| Formula | Symmetry | Case | Functional | Work function [eV] |
|---|---|---|---|---|
| Zr$_2$Al$_5$Si | P2$_1$/m, no. 11 | (001) slab | r²SCAN | 4.06 |
| Mo$_2$Ga$_2$C | P6$_3$/mmc, no. 194 | (0001) slab | r²SCAN | 4.58 |
| Cu$_3$Ga | Pm$\bar{3}$m, no. 221 | (110) slab | r²SCAN | 4.55 |
| W$_2$Mo$_5$Tc$_4$RuAl$_2$ | P4/mmm, no. 123 | (110) slab | PBEsol | 4.81 |
| Fe2NiSi | Fm-3m | (111) surface | r²SCAN | 4.21 |
| V2Mo6MnFe | R3m | (11-20) surface | r²SCAN | 4.58 |
| TbScSe$_2$ | C2/m, no. 12 | (100) slab | r²SCAN | 2.94 |
| Ho2Ni3Si5 | Ibam | (010) surface, no spin | r²SCAN | 4.35 |